Calculated properties

HSE06 on r2SCAN geometries run on amorphous InGaZnO4 (a-InGaZnO4), O atom (bonded to 1 Ga and 2 Zn; 2.48 Å from the defect) at an O vacancy (charge +2; the missing O was bonded to 3 In and 1 Zn; nearest metals Zn at 1.7 Å, In at 2.2 Å, In at 2.3 Å, Ga at 3.1 Å and Ga at 3.3 Å) (remark: such values missed their lab check; a learned potential made the glass; includes a lasting rearrangement of the glass) finished: C_Q (e²qQ/h) of ¹⁷O = 7.16 MHz